Calculated properties

With r²SCAN, we obtain for RbRhTeO6 (P312) a size of the spin moment per rhodium atom with spin-orbit interaction included of 0.86 Bohr magnetons. With r²SCAN, we obtain for FeTi3Te6 (R-3) a size of the spin moment per iron atom with spin-orbit interaction included of 3.27 Bohr magnetons, a size of the spin moment per titanium atom with spin-orbit interaction included of 0.58 Bohr magnetons and a total spin magnetic moment with spin-orbit coupling of 1.86 μB per formula unit. With r²SCAN, we obtain for Am3Si2B6O16 (P-1) a size of the spin moment per americium atom with spin-orbit interaction included of 6.19 Bohr magnetons and a total spin magnetic moment with spin-orbit coupling of 20.60 μB per formula unit. With r²SCAN, we obtain for BaRuSbO6 (P312) a size of the spin moment per ruthenium atom with spin-orbit interaction included of 1.57 Bohr magnetons. With r²SCAN, we obtain for Sc3NiIr2 (P-3m1) a size of the spin moment per nickel atom with spin-orbit interaction included of 0.44 Bohr magnetons. Calculations on CsAuPaS3 (Cmcm) with r2SCAN+rVV10 yield a size of the spin moment per protactinium atom with spin-orbit interaction included of 0.85 Bohr magnetons. With r²SCAN, we obtain for HfMn4Al8 (I4/mmm) a size of the spin moment per hafnium atom with spin-orbit interaction included of 0.27 Bohr magnetons, a size of the spin moment per manganese atom with spin-orbit interaction included of 2.59 Bohr magnetons and a total spin magnetic moment with spin-orbit coupling of 9.46 μB per formula unit. With r²SCAN, we obtain for Sr3IrAu (C2/m) a size of the spin moment per iridium atom with spin-orbit interaction included of 0.17 Bohr magnetons. With r²SCAN, we obtain for K2MgNpO6 (Fm-3m) a size of the spin moment per oxygen atom with spin-orbit interaction included of 0.08 Bohr magnetons and a total spin magnetic moment with spin-orbit coupling of 0.54 μB per formula unit. Calculations on L10 PdPt (P4/mmm) with r²SCAN yield a size of the spin moment per palladium atom with spin-orbit interaction included of 0.00 Bohr magnetons, a size of the spin moment per platinum atom with spin-orbit interaction included of 0.00 Bohr magnetons and a total spin magnetic moment with spin-orbit coupling of 0.00 μB per formula unit. Calculations on PuSe (plutonium monoselenide) (R-3m) with r²SCAN yield a size of the spin moment per plutonium atom with spin-orbit interaction included of 4.86 Bohr magnetons. Calculations on Rb2BiNpTe4 (P2/m) with r2SCAN+rVV10 yield a size of the spin moment per neptunium atom with spin-orbit interaction included of 3.71 Bohr magnetons. With r2SCAN+rVV10, we obtain for K4Np3VTe8 (R-3m) a size of the spin moment per neptunium atom with spin-orbit interaction included of 3.51 Bohr magnetons and a size of the spin moment per vanadium atom with spin-orbit interaction included of 2.65 Bohr magnetons. With r²SCAN, we obtain for NpAmO5 (C2/c) a size of the spin moment per neptunium atom with spin-orbit interaction included of 0.86 Bohr magnetons, a size of the spin moment per americium atom with spin-orbit interaction included of 4.37 Bohr magnetons and a total spin magnetic moment with spin-orbit coupling of 3.89 μB per formula unit. Calculations on Hf3VRu4 (P4/mmm) with r²SCAN yield a size of the spin moment per vanadium atom with spin-orbit interaction included of 1.07 Bohr magnetons. With r2SCAN+rVV10, we obtain for Tl2Mn2SbSe6 (C2/m) a size of the spin moment per manganese atom with spin-orbit interaction included of 3.83 Bohr magnetons, a size of the spin moment per selenium atom with spin-orbit interaction included of 0.14 Bohr magnetons and a total spin magnetic moment with spin-orbit coupling of 7.01 μB per formula unit. With r2SCAN+rVV10, we obtain for PuTeBr (Cmcm) a size of the spin moment per plutonium atom with spin-orbit interaction included of 4.63 Bohr magnetons. With r²SCAN, we obtain for Gd2UO6 (Immm) a size of the spin moment per gadolinium atom with spin-orbit interaction included of 6.84 Bohr magnetons. With r2SCAN+rVV10, we obtain for Pt2CrSe6 (C2/m) a size of the spin moment per chromium atom with spin-orbit interaction included of 2.82 Bohr magnetons and a total spin magnetic moment with spin-orbit coupling of 2.65 μB per formula unit. With r²SCAN, we obtain for ScCrPt6 (P4/mmm) a size of the spin moment per chromium atom with spin-orbit interaction included of 3.24 Bohr magnetons. With r2SCAN+rVV10, we obtain for MnNb4Te8 (P63/mmc) a size of the spin moment per manganese atom with spin-orbit interaction included of 4.15 Bohr magnetons. Calculations on UI2F (R3m) with r2SCAN+rVV10 yield a size of the spin moment per uranium atom with spin-orbit interaction included of 2.40 Bohr magnetons and a total spin magnetic moment with spin-orbit coupling of 2.90 μB per formula unit. With r²SCAN, we obtain for MgTaMn4 (F-43m) a size of the spin moment per manganese atom with spin-orbit interaction included of 2.63 Bohr magnetons. Calculations on UBr2Cl2 (C2/m) with r2SCAN+rVV10 yield a size of the spin moment per uranium atom with spin-orbit interaction included of 1.81 Bohr magnetons. Calculations on PaPuO4 (I41/amd) with r2SCAN+U yield a size of the spin moment per plutonium atom with spin-orbit interaction included of 4.18 Bohr magnetons and a total spin magnetic moment with spin-orbit coupling of 4.82 μB per formula unit. With r2SCAN+U, we obtain for Bi4Mn3ScO12 (C2) a size of the spin moment per manganese atom with spin-orbit interaction included of 3.38 Bohr magnetons and a total spin magnetic moment with spin-orbit coupling of 11.98 μB per formula unit. Calculations on PuWC2 (Pnma) with r²SCAN yield a size of the spin moment per plutonium atom with spin-orbit interaction included of 3.64 Bohr magnetons. With r²SCAN, we obtain for EuY2UN4 (P21/m) a size of the spin moment per europium atom with spin-orbit interaction included of 6.39 Bohr magnetons and a total spin magnetic moment with spin-orbit coupling of 8.14 μB per formula unit. Calculations on BaCmF5 (C2/c) with r²SCAN yield a magnitude of the Cm spin magnetic moment with spin-orbit coupling of 6.27 Bohr magnetons. With r2SCAN+rVV10, we obtain for C10H8Cl4N2Re (Pc) a size of the spin moment per rhenium atom with spin-orbit interaction included of 1.44 Bohr magnetons. With r2SCAN+U, we obtain for CsK2YbCr2O8 (Cm) a size of the spin moment per ytterbium atom with spin-orbit interaction included of 0.64 Bohr magnetons, a size of the spin moment per chromium atom with spin-orbit interaction included of 0.69 Bohr magnetons and a total spin magnetic moment with spin-orbit coupling of 1.10 μB per formula unit. Calculations on HfMo3Fe8 (P3m1) with r²SCAN yield a size of the spin moment per hafnium atom with spin-orbit interaction included of 0.28 Bohr magnetons and a total spin magnetic moment with spin-orbit coupling of 20.56 μB per formula unit.